Within HSE06, aluminum incorporated on the silicon sublattice neighboring vanadium incorporated on the silicon sublattice in 4H-SiC (P6$_3$mc) (4H polytype, charge -1, spin 1/2, on the hexagonal site of Si and the quasi-cubic site of Si, about Cs symmetry, nucleus: V with 4 C at 1.92 to 1.98 Å, part of the defect and with the most spin) (remark: not checked against measurements) is found to have a ⁵¹V nuclear quadrupole coupling constant (NQCC) of -5.99 MHz and an EFG asymmetry parameter η of 0.21.
Within PBEsol on HSE06 geometries, vanadium incorporated on the germanium sublattice in rutile GeO$_2$ (charge 0, spin 1/2, about D2h symmetry, nucleus: V with 6 O at 1.91 to 1.92 Å, part of the defect and with the most spin) (remark: not checked against measurements) is found to have a ⁵¹V nuclear quadrupole coupling constant (NQCC) of -9.11 MHz.